First-principles data

With HSE06, we obtain for HgCd3SSe2Te (space group Cm, monoclinic) an orientationally averaged effective hole mass (harmonic average) of 0.236 m_e and an excess enthalpy over a mechanical mixture of I-42m Cd4SSe2Te and I-42m Hg4SSe2Te of 1.189 meV/atom.
With AM05, we obtain for LuScNb2O8 (lutetium scandium niobium oxide) (space group Cm, monoclinic) (remark: doubtful) an orientationally averaged effective hole mass (harmonic average) of 4.020 m_e.
Calculations on Tl6AsPO8 (space group P3, trigonal) with PBEsol yield an orientationally averaged effective hole mass (harmonic average) of 1.315 m_e, a modulus of rigidity (Hill average) of 8.51 GPa, a Young's modulus (Voigt–Reuss–Hill average) of 20.06 GPa, a maximum phonon frequency at Γ (simulation cell) of 976.0 1/cm, an excess enthalpy over a mechanical mixture of P63 Tl3PO4 and P63 Tl3AsO4 of 0.068 meV/atom and a Poisson's ratio νH in the Hill approximation of 0.178.
Calculations on Rb3AgI4 (rubidium silver iodide) (space group Cmmm, orthorhombic) with PBEsol (remark: doubtful) yield an orientationally averaged effective hole mass (harmonic average) of 3.334 m_e.
With TASK, we obtain for In4P2AsSb (space group P-42m) an orientationally averaged effective hole mass (harmonic average) of 0.124 m_e.
With r2SCAN, we obtain for CsBe4P3 (space group P4/mmm) an orientationally averaged effective hole mass (harmonic average) of 0.332 m_e.
Calculations on HgNa2SiS2Se2 (space group Fmm2, orthorhombic) with PBEsol (remark: doubtful) yield an orientationally averaged effective hole mass (harmonic average) of 0.966 m_e.
With r2SCAN, we obtain for Cd4PbS5 (cadmium lead sulfide) (space group R3m, rhombohedral) (remark: doubtful) an orientationally averaged effective hole mass (harmonic average) of 1.216 m_e.
With r2SCAN, we obtain for Ca2K2I5Br (space group Amm2, orthorhombic) an orientationally averaged effective hole mass (harmonic average) of 1.009 m_e, a maximum phonon frequency at Γ (simulation cell) of 195.9 1/cm and an excess enthalpy over a mechanical mixture of Cmcm KCaBr3 and Cmcm KCaI3 of -1.890 meV/atom.
Calculations on CuBi2F8 (space group C2/m) with r2SCAN (remark: doubtful) yield an orientationally averaged effective hole mass (harmonic average) of 3.986 m_e.
Calculations on MgSr2SbAs (space group Cmc21, orthorhombic) with AK13 yield an orientationally averaged effective hole mass (harmonic average) of 0.623 m_e.
With mBEEF, we obtain for Ca4PBiO (space group I4mm, tetragonal) an orientationally averaged effective hole mass (harmonic average) of 0.343 m_e.
With PBEsol, we obtain for CaHfIrAl intermetallic (space group F-43m, cubic) (remark: doubtful) an orientationally averaged effective hole mass (harmonic average) of 0.700 m_e.
With BLYP, we obtain for Li2GeSe3 (space group Imm2, orthorhombic) an orientationally averaged effective hole mass (harmonic average) of 1.123 m_e, a modulus of rigidity (Hill average) of 12.35 GPa, a Young's modulus (Voigt–Reuss–Hill average) of 31.95 GPa, a Poisson's ratio νH in the Hill approximation of 0.293 and a longitudinal sound speed in the polycrystalline material of 3.469 km s⁻¹.
With r2SCAN, we obtain for MgHg2Cd2S5 (space group Imm2) an orientationally averaged effective hole mass (harmonic average) of 0.362 m_e.
With r2SCAN, we obtain for Ag2TiSTe2 (space group Cmc21) (remark: doubtful: the gap is so narrow that the bands may be inverted) an orientationally averaged effective hole mass (harmonic average) of 0.563 m_e.